First-principles data

Ni₂RhNb [No. 59] by LDA → N(E) within ~0.2 eV of EF 0.505 states/eV per atom
BiCuAuIn [No. 156], (112̄0) surface, 4.3 Å film by HSE06 (remark: doubtful) → N(E) within ~0.2 eV of EF 0.468 states/eV per atom
ZrTa2Nb3 [P4/mmm], (110) surface, 9.3 Å film by r2SCAN+SOC → N(E) within ~0.2 eV of EF 1.336 states/eV per atom
TaW2Mo8 [C2/m], (001) surface, 11.9 Å film by optPBE-vdW → N(E) within ~0.2 eV of EF 0.687 states/eV per atom
Ti5IrGa2 [I4/mmm] by r2SCAN+D3(BJ) → N(E) within ~0.2 eV of EF 0.604 states/eV per atom
rock-salt YS [No. 225], (001) surface, 13.6 Å film by LDA → N(E) within ~0.2 eV of EF 0.399 states/eV per atom
ZrB₁₂ [No. 225], (001) surface, 11.0 Å film by r2SCAN+SOC → N(E) within ~0.2 eV of EF 0.153 states/eV per atom
W₃Nb₄ [No. 166] by TASK → N(E) within ~0.2 eV of EF 0.741 states/eV per atom
Ir₂YP₂, slab model of the (100) surface, about 8 Å thick (on the ordered crystal's own axes), with Rh for the outermost Ir by PBEsol → N(E) within ~0.2 eV of EF 0.482 states/eV per atom
MgZr2Ir3 [P4/mmm], (101) surface, 12.4 Å film by rMS-RPBEl → N(E) within ~0.2 eV of EF 0.493 states/eV per atom
1T-TiTe₂, two-dimensional structure, 2 layers by r2SCAN+rVV10 → N(E) within ~0.2 eV of EF 0.401 states/eV per atom
Fe4Co5 [I4/mmm], (110) surface, 11.9 Å film by EV93 → N(E) within ~0.2 eV of EF 0.737 states/eV per atom, spin polarization around the Fermi energy -65.26 %, largest local magnetic moment (spin contribution) 2.930 Bohr magnetons
Pd2GeSi [P4mm], (110) surface, 4.8 Å film by HSE06 → N(E) within ~0.2 eV of EF 0.124 states/eV per atom
Y5Ru4Ni [P4/mmm] by OFR2 → N(E) within ~0.2 eV of EF 0.567 states/eV per atom
Ga₆CrLa₂ [No. 225], (110) surface, 6.3 Å film by PBEsol (remark: not the ground state) → N(E) within ~0.2 eV of EF 0.587 states/eV per atom, spin polarization around the Fermi energy 16.99 %, largest local magnetic moment (spin contribution) 3.400 Bohr magnetons
Al₃ZnMg₃ [No. 176], (101̄1) surface, 7.7 Å film by r²SCAN → N(E) within ~0.2 eV of EF 0.386 states/eV per atom